Computed values

The complex formed by a N dopant on an O site and a Cu dopant on a Zn site (NO–CuZn) in wurtzite zinc oxide (P6_3mc, hexagonal) (charge -1, spin 1/2, about C3v symmetry, nucleus: O with 4 Zn at 1.95 to 2.01 Å, 3.8 Å from the atom with the most spin, mean of 6 alike) was studied in DD-PBE0 on HSE06 geometries, where its isotropic ¹⁷O HFCC equals 1.01 MHz, its ¹⁷O anisotropic hfi parameter (A∥ − a)/2 equals -0.14 MHz, its ¹⁷O NQCC equals 0.50 MHz and its net unpaired spin inside the atomic Voronoi polyhedron equals -0.001 electrons.
Within DD-PBE0 on HSE06 geometries, the complex formed by a N dopant on an O site and a Li dopant on a Mg site (NO–LiMg) in periclase (magnesium oxide) (charge 0, spin 1, about C2v symmetry, nucleus: O with 6 Mg at 2.09 to 2.14 Å, 2.92 Å from the atom with the most spin, mean of 2 alike) is found to have an isotropic ¹⁷O HFCC of -4.62 MHz, a ¹⁷O anisotropic hfi parameter (A∥ − a)/2 of -4.11 MHz, a ¹⁷O NQCC of -0.96 MHz and a net unpaired spin inside the atomic Voronoi polyhedron of 0.043 electrons.
Within PBEsol on HSE06 geometries, the complex formed by a Ta dopant on a Hf site and a Mg dopant on a Hf site (TaHf–MgHf) in hafnium oxide (HfO2) (Pca2_1, orthorhombic) (charge 0, spin 1/2, about C1 symmetry, nucleus: O with 3 Hf at 2.05 to 2.15 Å, 2.76 Å from the atom with the most spin) (remark: this charge is never the stable one; the electron may be partly the host's own) is found to have an isotropic ¹⁷O HFCC of -3.81 MHz, a ¹⁷O anisotropic hfi parameter (A∥ − a)/2 of -4.84 MHz, a ¹⁷O NQCC of 2.03 MHz and a net unpaired spin inside the atomic Voronoi polyhedron of 0.029 electrons.
Within DD-PBE0 on HSE06 geometries, the complex formed by a W dopant on a Hf site and a Sc dopant on a Hf site (WHf–ScHf) in HZO (HfZrO4) (Pc, monoclinic) (polar orthorhombic phase, Hf and Zr in alternate (001) planes, charge 0, spin 1/2, about C1 symmetry, nucleus: O with 1 W at 2.06 Å, 2 Zr at 2.17 to 2.30 Å and 1 Hf at 2.28 Å, 2.06 Å from the atom with the most spin) is found to have an isotropic ¹⁷O HFCC of 0.44 MHz, a ¹⁷O anisotropic hfi parameter (A∥ − a)/2 of -4.89 MHz, a ¹⁷O NQCC of -2.09 MHz and a net unpaired spin inside the atomic Voronoi polyhedron of 0.039 electrons.
Vanadium (V, which isn't a vacancy) on Ga's site in β-Ga2O3 (C2/m) (charge +1, spin 1/2, on the Ga site with 6 O at a mean 2.00 Å, about Cs symmetry, nucleus: O with 1 V at 1.87 Å and 2 Ga at 1.89 Å, 1.87 Å from the atom with the most spin) was studied in PBEsol on HSE06 geometries, where its isotropic ¹⁷O HFCC equals 4.54 MHz, its ¹⁷O anisotropic hfi parameter (A∥ − a)/2 equals 2.13 MHz, its ¹⁷O NQCC equals 4.38 MHz and its net unpaired spin inside the atomic Voronoi polyhedron equals -0.021 electrons.
The complex formed by a H interstitial defect and a Sc dopant on a Zr site (H_i–Sc_Zr) in monoclinic zirconia (P2_1/c, monoclinic) (charge -1, spin 1/2, about C1 symmetry, nucleus: O with 4 Zr at 2.16 to 2.28 Å, 3.98 Å from the atom with the most spin) was studied in r2SCAN on HSE06 geometries (remark: this charge is never the stable one; in a test radical the isotropic part was over 25% off the all-electron value), where its isotropic ¹⁷O HFCC equals -2.60 MHz and its ¹⁷O anisotropic hfi parameter (A∥ − a)/2 equals -2.69 MHz.
Within PBEsol on HSE06 geometries, the complex formed by a vacancy on the Si sublattice and a S dopant on an O site (VSi–SO) in low quartz (silica) (charge +1, spin 1/2, about C1 symmetry, nucleus: O with 1 S at 1.59 Å and 1 Si at 1.66 Å, 1.59 Å from the atom with the most spin) (remark: this charge is never the stable one) is found to have an isotropic ¹⁷O HFCC of -0.17 MHz, a ¹⁷O anisotropic hfi parameter (A∥ − a)/2 of -11.3 MHz, a ¹⁷O NQCC of -8.34 MHz and a net unpaired spin inside the atomic Voronoi polyhedron of 0.065 electrons.
Within hybrid DFT (HSE06), an Au dopant on a Sn site (AuSn) in cassiterite (tin dioxide) (charge -1, spin 1, about D2h symmetry, nucleus: O with 2 Sn at 2.02 Å and 1 Au at 2.16 Å, 2.16 Å from the atom with the most spin, mean of 4 alike) (remark: the ground state is unsure) is found to have an isotropic ¹⁷O HFCC of -48.3 MHz, a ¹⁷O anisotropic hfi parameter (A∥ − a)/2 of -12.9 MHz, a ¹⁷O NQCC of 7.59 MHz, an EFG asymmetry (Vxx − Vyy)/Vzz of 0.17, a net unpaired spin inside the atomic Voronoi polyhedron of 0.153 electrons and a s-projected spin magnetization within the atom's PAW sphere of 0.012 electrons.